| Crystal | Symmetry | System | Functional | Density of states within about 0.4 eV of the Fermi level [states/eV per atom] | Energy relative to the ferromagnetic start [meV per Co atom] |
|---|---|---|---|---|---|
| Co3 Ga4 Pt1 | R3 | NSP calculation | PBEsol | 0.864 | 1.79 |